First-principles data

Compound	Case	Functional	Remark	⁶⁹Ga isotropic hyperfine coupling [MHz]	Axial hyperfine coupling constant b of ⁶⁹Ga (with A∥ = a + 2b) [MHz]
GaN	pair made of substitutional Mn on the Ga site and interstitial N, charge +1, spin 2, about Cs symmetry, nucleus: Ga with 4 N at 1.89 to 1.91 Å, 3.54 Å from the atom with the most spin	DD-PBE0 on HSE06 geometries	a state with opposed spins is lower; not HSE06's ground state; the isotropic part lacks core polarization	-12.5	-1.08